Calculated properties

## 4H-SiC [P6₃mc], substitutional vanadium on the silicon site next to substitutional magnesium on the silicon site, 4H polytype, charge +1, spin 1, on the hexagonal site of Si and the quasi-cubic site of Si, about Cs symmetry, nucleus: V with 4 C at 1.82 to 1.97 Å, part of the defect, 3.82 Å from the atom with the most spin
HSE06 results
remark: transition-metal guests' couplings missed their lab check
A_iso(⁵¹V): 2.40 MHz
vanadium-51 axial hyperfine parameter b (with A∥ = a + 2b): 0.72 MHz

## GaAs, substitutional vanadium on the gallium site, charge -1, spin 3/2, about C3v symmetry, nucleus: V with 4 As at 2.50 to 2.51 Å, part of the defect and with the most spin
DD-PBE0 on HSE06 geometries results
remark: transition-metal guests' couplings missed their lab check; the orbital term is left out, and may be large
A_iso(⁵¹V): -43.9 MHz
vanadium-51 axial hyperfine parameter b (with A∥ = a + 2b): 10.1 MHz

## rutile GeO₂, substitutional vanadium on the germanium site, charge -1, spin 1, about D2h symmetry, nucleus: V with 6 O at 1.97 Å, part of the defect and with the most spin
r2SCAN on HSE06 geometries results
remark: transition-metal guests' couplings missed their lab check; the orbital term is left out, and may be large
A_iso(⁵¹V): -95.8 MHz
vanadium-51 axial hyperfine parameter b (with A∥ = a + 2b): 32.9 MHz